Simulation summary

When hcp Ru (101̄2)[12̄10] symmetric tilt grain boundary containing Hf (solute on the Ru site 1.9 Å away from the interface plane, boundary area of 0.69 nm² per solute atom) is calculated with DFT-r2SCAN (remark: this method missed its lab check), the segregation energy from a substitutional site in bulk Ru (negative if bound) is -0.11 eV.